{"formula": "CaFe₂Si₂", "sg": "I4/mmm", "case": "neutral V_Fe defect, 25-atom cell", "xc": "HSE06 hybrid DFT", "DOS near EF (about ±0.4 eV) [states/eV per atom]": 0.360, "electron spin polarization in an energy window around EF [%]": 7.25, "net spin magnetization integrated over the cell [μ_B]": 23.84, "largest on-site spin moment [μ_B]": 2.962}
{"formula": "TiTa₂Mo₆", "sg": "P-31m", "xc": "DFT (PBEsol)", "V/N [A^3/atom]": 15.8}
{"formula": "Ba₃PbMg₂F₁₂", "sg": "Amm2", "xc": "HSE06 hybrid DFT", "enthalpy of formation [eV per atom]": -3.67}
{"formula": "ordered In₀.₅Al₀.₅P₀.₅As₀.₅", "sg": "I2₁2₁2₁", "case": "Se_As defect, 1 in 10", "xc": "r2SCAN meta-GGA", "length of lattice vector a [angstrom]": 5.800, "b lattice parameter [angstrom]": 5.804, "cell parameter along the c axis [angstrom]": 11.53, "mean dopant–neighbour distance over the 4 closest atoms [angstrom]": 2.637, "volume change per atom [%]": 0.540}